a free-standing (001) film of 6 cation layers cut from polar orthorhombic (Pca21) ZrO2, polar axis c, with 1 × (NH2⁻ added on the positive face and H⁺ added on the negative face) per 27 Å² cell / r2SCAN+rVV10 (remark: not checked against measurements; rough, as the bare film leaves this phase) / adsorption energy ΔE$_{ads}$ of NH$_3$ on the bare slab, normalized per pair of surface charges added (negative if stabilizing): -0.474 eV
a free-standing (100) film of 8 cation layers cut from tetragonal (P42/nmc) Hf0.5Zr0.5O2, indexed on a 3.6 × 3.6 × 5.2 Å cell, Hf and Zr in alternate planes, with 4 H2O taken up on each face per 37 Å² cell / r2SCAN on r2SCAN+rVV10 geometries (remark: the same calculation in r2SCAN+rVV10 missed its lab check; the bare film is only metastable; it may have no barrier to the lower form; only metastable) / adsorption energy per H$_2$O relative to the bare film (negative if favorable): -1.256 eV
free-standing HfO$_2$ slab (parent phase: polar orthorhombic Pca21, orientation: (011), cation layers: 8), bulk P along [001], NH-substituted surfaces (3 O replaced per 37 Å² on each) / r2SCAN on r2SCAN+rVV10 geometries (remark: not checked against measurements; includes the effect of the field from its faces' net charge; the bare film is only metastable; it may have no barrier to the lower form; only metastable) / ΔE per O → NH substitution vs. the bare slab (NH$_3$ in, H$_2$O out, negative if favorable): 0.989 eV